Simulation summary

compound  case  theory  remark  ¹⁷O quadrupolar coupling constant C_Q [MHz]
amorphous InGaZnO4 of low density (4.75 g/cm³)  O atom (bonded to 2 In and 1 Zn; 3.92 Å from the defect) at interstitial H (charge +1; as a hydroxyl; nearest metals Ga at 2.6 Å, In at 2.8 Å, Ga at 2.9 Å, Zn at 3.0 Å and Zn at 3.4 Å)  LAK on r2SCAN geometries  such values missed their lab check; a learned potential made the glass  5.20